First-principles data

Hf4Se7S (space group Cm, monoclinic) was studied in rVV10, where its mh* (harmonic average over directions) equals 0.271 m_0.
Within PBEsol+D3(BJ), ZnSiN2 (space group R-3m, rhombohedral) (ε = +2.4% along [0001], all other strain components zero) is found to have a mh* (harmonic average over directions) of 0.646 m_0.
Within TASK, KNaMgSiS4 (space group I222, orthorhombic) is found to have a mh* (harmonic average over directions) of 1.326 m_0.
Within BEEF-vdW, Rh4S3OCl4 (space group P3m1, trigonal) (remark: doubtful: it relaxed to a cell whose proportions differ from the given one's by over 8%) is found to have a mh* (harmonic average over directions) of 2.537 m_0.